1. GeHfN4Si (space group Cm, No. 8): r2SCAN length of lattice vector a 10.05 Å, lattice constant b 5.933 Å, c lattice constant 6.114 Å
2. CaSbO4 (space group P-1), F substituting for O (site 2 of 4), 1 in 16: HSE06 length of lattice vector a 5.251 Å, lattice constant b 5.541 Å, c lattice constant 6.312 Å, mean separation between the doped site and its nearest neighbour (NN) 2.276 Å, relative change in volume per atom 1.487 %
3. AgCrO8ScW (space group I-4m2, No. 119): HSE06 length of lattice vector a 7.171 Å, c lattice constant 6.232 Å, crystallographic density Dx 5.353 g cm⁻³, average distance from each atom to its closest neighbor 1.809 Å, mean Cr–neighbor distance (4 nearest neighbors) 1.640 Å, mean W–neighbor distance (4 nearest neighbors) 1.779 Å
4. BaCu2Ge2Y (space group P-3m1, No. 164), calcium substituting for barium, 1/4 substitution: r2SCAN length of lattice vector a 4.327 Å, c lattice constant 8.010 Å, mean dopant-site bond length (CN = 20) 3.747 Å, relative change in volume per atom -2.428 %
5. CoCr15Mo4Sc4 (space group R3m, No. 160): r2SCAN length of lattice vector a 9.688 Å, c lattice constant 12.00 Å
6. CaP2Pd2 (space group P2/m, No. 10), zirconium substituting for calcium, 1/6 substitution: r2SCAN length of lattice vector a 4.061 Å, lattice constant b 4.059 Å, c lattice constant 5.047 Å, mean dopant-site bond length (CN = 16) 3.103 Å, relative change in volume per atom -1.284 %
7. As2Co2Mg (space group Fmmm, No. 69): PBEsol length of lattice vector a 5.562 Å, lattice constant b 5.577 Å, c lattice constant 9.524 Å, crystallographic density Dx 6.565 g cm⁻³, average distance from each atom to its closest neighbor 2.435 Å, mean As–neighbor distance (5 nearest neighbors) 2.317 Å
8. Fe2Pt5Pd5 (space group C2/m), Au substituting for Pt (next to 2 Fe, 7 Pd and 3 Pt), 1 in 15: r2SCAN length of lattice vector a 11.66 Å, lattice constant b 3.876 Å, c lattice constant 8.754 Å, mean dopant-site bond length (CN = 12) 2.787 Å, relative change in volume per atom 0.408 %
9. Cd3Se4Sn (space group I-42m, No. 121): HSE06 length of lattice vector a 6.308 Å, c lattice constant 12.55 Å, crystallographic density Dx 5.133 g cm⁻³, average distance from each atom to its closest neighbor 2.698 Å, shortest interatomic distance 2.667 Å
10. MgHf4In5 (space group P4/mmm): r2SCAN length of lattice vector a 3.109 Å, c lattice constant 22.27 Å
11. F6MoSr (space group Fm-3m, No. 225), oxygen substituting for fluorine, 1/24 substitution: PBEsol length of lattice vector a 8.686 Å, mean separation between the doped site and its nearest neighbour (NN) 1.699 Å, relative change in volume per atom -0.314 %
12. Hf2MoRu (space group P4/mmm, No. 123), nickel substituting for ruthenium, 1/8 substitution: r2SCAN length of lattice vector a 3.250 Å, c lattice constant 6.601 Å, mean dopant-site bond length (CN = 8) 2.810 Å, relative change in volume per atom -0.304 %